DFT results

According to r²SCAN+rVV10//rev-vdW-DF2, CH3C(C)C(CH2)CH2 adsorbed on Ru(10-15) (remark: the same calculation in rev-vdW-DF2 missed its lab check) has a formation energy (reference species: CH4(g), H2(g)) of 3.99 eV.
At the RPBE//rev-vdW-DF2 level, the CH2CHCH2/Mo(321) adsorption system (remark: the same calculation in rev-vdW-DF2 missed its lab check) shows a formation energy (reference species: CH4(g), H2(g)) of 2.05 eV.